Simulation summary

crystal	symmetry	functional	Re εr at 633 nm wavelength	imaginary part of the dielectric function at 633 nm
Y4HfAs5	I4/m	r2SCAN meta-GGA	11	9.0
Sc3Pd4Ge4	Immm	r2SCAN meta-GGA	6.3	21
Lu7Pd2Te2	Imm2	r2SCAN meta-GGA	-1.0	14
Ta2WRu	Fm-3m	r2SCAN meta-GGA	15	56